{"formula": "TmPt4In", "sg": "F-43m", "xc": "r²SCAN", "ρ [g cm⁻³]": 16.39, "energy above the lowest-energy combination of other phases [meV atom⁻¹]": 115, "DOS(E_F) [per eV per atom]": 0.59}
{"formula": "NaMnF4", "sg": "P21/c", "xc": "r²SCAN", "current spin polarization along the optimal direction [%]": 0.0, "maximum altermagnetic spin splitting [eV]": 0.00, "average AM spin splitting [eV]": 0.000, "altermagnetic (AM) stabilisation energy ΔE = min(E_non-AM) − min(E_AM) [meV per magnetic atom]": -10.7}
{"formula": "CsTa₃O₆(SeO₃)₂", "sg": "P3̄m1, trigonal", "xc": "PBE", "magnetization M [μB/atom]": 0.00}
{"formula": "TiPtSi", "sg": "Pnma, orthorhombic", "case": "no spin", "xc": "r²SCAN", "G [GPa]": 105, "E [GPa]": 269}
{"formula": "Cr₂B₃O₈", "sg": "I2₁2₁2₁, orthorhombic", "xc": "r2SCAN+U", "remark": "the magnetic order is undecided", "maximum on-site magnetic moment [Bohr magnetons]": 1.96, "magnetization [T]": 0.00}
{"formula": "hexagonal RbMnCl3", "sg": "P63/mmc", "xc": "r2SCAN+rVV10", "maximum altermagnetic spin splitting [eV]": 0.01, "altermagnetic (AM) stabilisation energy ΔE = min(E_non-AM) − min(E_AM) [meV per magnetic atom]": 10.3}
{"formula": "Mn₃Fe₃W₂O₁₂", "sg": "P1, triclinic", "xc": "r2SCAN+U", "magnetization M [μB/atom]": 0.55}
{"formula": "CrF₂", "sg": "P2₁/c, monoclinic", "xc": "G0W0@HSE06", "minimum spin-conserving direct band gap (HSE06+G0W0) [eV]": 5.96, "exchange splitting of the conduction band minimum from G0W0 on top of HSE06 [eV]": 0.24, "G₀W₀(HSE06) fundamental gap [eV]": 5.72, "valence band edge spin splitting (HSE06+G0W0) [eV]": 5.28}